DFT results

Task: estimate the r2SCAN+rVV10 result for the (100) surface plane of rock-salt ThN (Fm3̄m, no. 225).
Answer: work function Φ 2.53 eV
Measurements on ThN (Fm-3m) find a work function of 3.1 eV.

Task: estimate the r²SCAN result for a neutral Se vacancy in sulvanite Cu3NbSe4 (P-43m) (Se-rich).
Answer: formation energy 4.04 eV

Q: What does VASP (PBEsol) give for 4H-SiC, doped with 10^18.25 cm⁻³ Al, grown at 1300 °C with anion share 1 and 10^−1 bar of hydrogen, annealed at 1200 °C (remark: hydrogen from H2 or its compound with the anion, whichever gives it the lower chemical potential; in holes, at the solubility limit)?
A: The log₁₀(doping limit/cm⁻³) is 18.94.

Q: What does r2SCAN+rVV10 with independent particles and HSE06's gap, where absorption reaches 1 per μm give for Zn₂Be₄Ca₃As₆ (P3̄m1, no. 164) (gap: HSE06, wavelength: 589, thickness: 500) (remark: by direct transitions alone, 1.39 eV above the indirect gap)?
A: The photon energy at α = 1 × 10⁴ cm⁻¹ is 2.51 eV.